{"compound": "Cr₃Pd₂", "system": "(110) thin film, about 8 Å thick", "method": "PBEsol", "DOS near E_F (about ±0.2 eV) [states/eV per atom]": 0.934}
{"compound": "Ni3Ge", "space_group": "Pmmn", "system": "(100) surface, 8.1 Å film", "method": "LDA", "DOS near E_F (about ±0.2 eV) [states/eV per atom]": 0.997}
{"compound": "Sr₂Au", "space_group": "Pnnm", "system": "(001) facet, 6.7 Å film", "method": "optB88-vdW", "DOS near E_F (about ±0.2 eV) [states/eV per atom]": 0.723}
{"compound": "Ti₃Ir₂Ge₃", "space_group": "P6̄2m", "system": "(101̄0) facet, 6.1 Å film", "method": "PBEsol", "DOS near E_F (about ±0.2 eV) [states/eV per atom]": 0.808}
{"compound": "ScInO", "space_group": "R3̄m", "system": "(101̄1) facet, 11.8 Å film", "method": "PBEsol", "remark": "doubtful", "DOS near E_F (about ±0.2 eV) [states/eV per atom]": 0.283}
{"compound": "YNi₂Sb₂", "system": "(100) thin film, about 9 Å thick (on the ordered crystal's own axes), with Cu for the outermost Ni", "method": "HSEsol", "DOS near E_F (about ±0.2 eV) [states/eV per atom]": 0.396}
{"compound": "NbW₂", "space_group": "P3̄m1", "system": "(101̄0) facet, 3.9 Å film", "method": "r2SCAN", "DOS near E_F (about ±0.2 eV) [states/eV per atom]": 1.027}
{"compound": "MnCoB₂", "space_group": "Pmc2₁", "system": "(010) facet, 11.9 Å film", "method": "PBEsol", "DOS near E_F (about ±0.2 eV) [states/eV per atom]": 0.679, "spin polarization ratio near the Fermi energy [%]": -49.61, "maximum local spin moment [μ_B]": 2.781}
{"compound": "Pt2Cu5", "space_group": "C2/c", "system": "(001) surface, 17.0 Å film", "method": "r2SCAN", "DOS near E_F (about ±0.2 eV) [states/eV per atom]": 0.373}
{"compound": "MgRuGa", "system": "(100) thin film, about 10 Å thick (on the ordered crystal's own axes)", "method": "HISS", "DOS near E_F (about ±0.2 eV) [states/eV per atom]": 0.301}
{"compound": "Sc₅SeS₅", "space_group": "C2/m", "system": "(100) facet, 16.4 Å film", "method": "v2-sregTM", "DOS near E_F (about ±0.2 eV) [states/eV per atom]": 0.409}
{"compound": "Sc₃Ru₂Co", "system": "(110) thin film, about 9 Å thick ({110} on the underlying cubic axes), with Mg for the outermost Co", "method": "r2SCAN", "DOS near E_F (about ±0.2 eV) [states/eV per atom]": 0.788}
{"compound": "Hf₂TiTe₆", "space_group": "C2/m", "system": "two-dimensional crystal, 1 layer", "method": "rVV10", "DOS near E_F (about ±0.2 eV) [states/eV per atom]": 0.358}
{"compound": "MgCu3Zn2", "system": "(10-10) film, about 11 Å thick, with Ag for the outermost Cu", "method": "r2SCAN", "remark": "doubtful", "DOS near E_F (about ±0.2 eV) [states/eV per atom]": 0.370}
{"compound": "Cu₈P", "space_group": "I4/mmm", "system": "(100) facet, 7.6 Å film", "method": "HSE06", "DOS near E_F (about ±0.2 eV) [states/eV per atom]": 0.197}
{"compound": "YPt₂Ga", "system": "(101̄0) thin film, about 11 Å thick (on the ordered crystal's own axes)", "method": "v2-sregTM", "DOS near E_F (about ±0.2 eV) [states/eV per atom]": 0.481}